Compound; Space group; Method; Harmonic mean of the directional hole effective masses [mₑ]; Hill-averaged shear modulus G_H [GPa]; Aggregate Young's modulus Y (VRH) [GPa]
monoclinic Hf2ZrS6; C2/m; PBE+D3(BJ); 0.647; 28.10; 68.06